Computed values

MACE-MPA-0 (machine-learned potential) run on In5P2AsSb2 (Cm), Si substituting for P, 1 in 6 finished: substitution energy = 1.05 eV
DFT-r2SCAN run on ordered Ga₀.₆₂₅Al₀.₃₇₅P (Cm) finished: lattice constant a = 25.33 Å, lattice constant b = 3.863 Å, lattice constant c = 6.689 Å
BEEF-vdW run on Pt₄In (C2/c), substitutional cadmium on the indium site, 1 in every 6 substituted finished: density of states within about 0.4 eV of the Fermi level = 0.710 states/eV per atom
DFT-HSE06 run on Au3CuIn (P21/c), (001) surface, 8.3 Å film (remark: doubtful: it includes the strain energy of another functional's geometry) finished: surface energy = 0.90 J/m2
DFT (LDA) run on Y₂Al₃Si₂(001) surface (C2/m), 19.3-Å-thick slab finished: density of states within about 0.2 eV of the Fermi level = 0.429 states/eV per atom
DFT (LDA) run on TaNi₂ (Fmmm) finished: calculated band gap = 0.00 eV
r2SCAN+rVV10 run on W₂CrSe₄Te₂ (P3m1), substitutional arsenic on the selenium site (site 1 of 4), 1 in every 16 substituted (remark: doubtful: the moment doesn't fit the electron count, so bands are partly filled on this k-mesh) finished: net spin moment of the cell = 10.62 μB, largest spin moment on one atom = 3.093 μB
DFT-r2SCAN run on PtZn₃(100) surface (I4/mmm), 5.6-Å-thick slab finished: mean distance to the nearest neighbour = 2.619 Å, distance between the film's outermost nuclei = 3.898 Å, shortest distance between two atoms = 2.545 Å
DFT-r2SCAN run on CsCu₄Se₃ (P4/mmm), neutral cesium vacancy, calculated in a cell of 32 atoms finished: density of states within about 0.4 eV of the Fermi level = 0.551 states/eV per atom
SevenNet-l3i5 (machine-learned potential) run on Sr₅Bi₂O₂ (P4/mmm), substitutional sulfur on the oxygen site, 1 in every 8 substituted finished: substitution energy = 1.83 eV
OFR2 run on Ga₂Se₂Te (I4₁md), substitutional bromine on the selenium site, 1 in every 16 substituted finished: calculated widest gap near the Fermi level = 1.777 eV, calculated gap between filled and empty levels = 0.000 eV
PET-OMat-S (machine-learned potential) run on Ag4Al3InSe8 (C2) finished: shear modulus (Hill average) = 15.66 GPa, Young's modulus (Hill average) = 42.49 GPa, highest zone-centre vibration of the computed cell = 344.7 cm⁻¹, energy of mixing from AgInSe2 and AgAlSe2 in the I-42d structure = 3.885 meV/atom, Poisson's ratio (Hill average) = 0.357, longitudinal speed of sound in a polycrystal = 3.753 km/s
DFT-HSE06 run on CeIrAlH2 (P63/mmc), F substituting for H, 1 in 12 (remark: doubtful: the cells may be in different spin or electronic states, so their differences needn't come from the stated change) finished: substitution energy = -7.70 eV
HISS run on ordered WS₁.₅Te₀.₅, substitutional vanadium on the tungsten site (next to 5 S and 1 Te) in a sheet, 1 in every 12 substituted finished: calculated widest gap near the Fermi level = 0.700 eV, calculated gap between filled and empty levels = 0.685 eV, net spin moment of the cell = 1 μB, largest spin moment on one atom = 1.517 μB
DFT-r2SCAN run on Hf₂NbIr₉ (P-3m1) finished: calculated band gap = 0.00 eV
PET-OMAD-S (machine-learned potential) run on Nb₂Ru(11-20) surface (P-3m1), 6.7-Å-thick slab finished: surface energy = 2.45 J/m2